DFT results

crystal, space group, system, method, remark, total spin population on the Hf atoms [electrons], total spin population on the N atoms [electrons], total spin population on the O atoms [electrons], total spin population on the Ti atoms [electrons]
HfO2, Pca21, "N on O's site next to Ti on Hf's site, charge 0, spin 1/2, on the O site with 3 Hf at a mean 2.10 Å, about C1 symmetry", DD-PBE0 on HSE06 geometries, this charge is never the stable one; the electron may be partly the host's own, -0.01, 0.84, 0.19, -0.02